Simulation summary

polar Pca2₁ HfO₂ with anion-site N at 3.12% and charge-compensating O vacancies at 1.56% of the O sites, fully relaxed Hf₃₂O₆₁N₂ supercell / DFT (LDA) (remark: not checked against measurements) / tr(ε∞)/3 5.24
gadolinium-doped HfO₂ in the polar Pca2_1 phase, Gd on 12.5% of cation sites with compensating V_O on 3.12% of O sites, cell and ions relaxed to zero stress, single Hf₂₈Gd₄O₆₂ SQS cell / DFT-r2SCAN (remark: not checked against measurements) / tr(ε∞)/3 4.59
polar orthorhombic (Pca21) ZrO2 with La on 6.25% of the cation sites, Al on 6.25% of the cation sites and compensating vacancies on 3.12% of the O sites, stress-free, one quasi-random Zr28La2Al2O62 cell / DFT-PBEsol (remark: not checked against measurements; the polar phase is strongly distorted) / tr(ε∞)/3 5.29
ZrO₂ in the polar orthorhombic Pca2_1 structure with Y replacing 12.5% and Ge replacing 6.25% of the cations, charge-balanced by vacancies on 3.12% of the O sites, cell and ions relaxed to zero stress, single Zr₂₆Y₄Ge₂O₆₂ SQS cell / DFT (LDA) (remark: not checked against measurements; the polar phase is strongly distorted) / tr(ε∞)/3 5.23
polar orthorhombic (Pca21) ZrO₂ with Ga on 3.12% of the cation sites and Nb on 3.12% of the cation sites, cell and ions relaxed to zero stress, single Zr₃₀GaNbO₆₄ SQS cell / DFT (LDA) (remark: not checked against measurements) / tr(ε∞)/3 5.54
polar orthorhombic (Pca21) HfO2 with In on 3.12% of the cation sites and Ta on 3.12% of the cation sites, stress-free, one quasi-random Hf30InTaO64 cell / DFT-r2SCAN (remark: not checked against measurements) / tr(ε∞)/3 4.73
tetragonal-phase ZrO₂ with space group P42/nmc, epitaxial constraint: polar phase (001), biaxial strain +2%, orientation chosen by lowest energy for this phase / r2SCAN+rVV10 (remark: not checked against measurements; the tetragonal cell is distorted, and is tetragonal only on average) / tr(ε∞)/3 4.82
polar orthorhombic (Pca21) Hf0.5Zr0.5O2 with Al on 6.25% of the cation sites and Ta on 6.25% of the cation sites, stress-free, one quasi-random Hf14Zr14Al2Ta2O64 cell / DFT-HSE06 (remark: not checked against measurements) / tr(ε∞)/3 4.52
Ga/F co-substituted tetragonal ZrO₂ of space group P42/nmc, with Ga on 3.12% of cation sites and F on 1.56% of anion sites, cell and ions relaxed to zero stress, single Zr₃₁GaO₆₃F SQS cell / DFT (LDA) (remark: not checked against measurements) / tr(ε∞)/3 5.52
polar orthorhombic (Pca21) HfO2 with Ba on 6.25% of the cation sites and Mo on 6.25% of the cation sites, stress-free, one quasi-random Hf28Ba2Mo2O64 cell / r2SCAN+rVV10 (remark: not checked against measurements) / tr(ε∞)/3 4.97
polar orthorhombic (Pca21) HfO₂ with Al on 12.5% of the cation sites and compensating vacancies on 3.12% of the O sites, with the dopants filling adjacent cation planes in turn, normal to the polar phase's b axis, fully relaxed Hf₂₈Al₄O₆₂ supercell / DFT-r2SCAN (remark: not checked against measurements) / tr(ε∞)/3 4.49
tetragonal (P42/nmc) Hf0.5Zr0.5O2 with Nd on 18.8% of the cation sites and compensating vacancies on 4.69% of the O sites, stress-free, one quasi-random Hf13Zr13Nd6O61 cell / DFT-PBEsol (remark: not checked against measurements; the tetragonal cell is distorted, and is tetragonal only on average; the cell is held, and may deform if free; nearer to cubic than to tetragonal) / tr(ε∞)/3 5.21